DFT results

| formula | system | method | remark | lowest of the three vibrational frequencies of N (host atoms fixed) [cm-1] | intermediate frequency among the three frozen-host vibrational modes of the nitrogen atom [cm-1] | highest of three vibrational eigenfrequencies with only the N atom free to move [cm-1] |
|---|---|---|---|---|---|---|
| subsurface N interstitial in CoSi(100) (Co/Si termination) | N adlayer at 10.3 at./nm² (8 at./cell), most weakly held atom buried at its energetically preferred site 2.15–4.3 Å down, rest of the layer still on the surface | rev-vdW-DF2 | a whole plane shifted sideways, so it may depend on the slab's size; metastable, as a structure with a displaced host atom lies over 1 eV lower | 429 | 535 | 667 |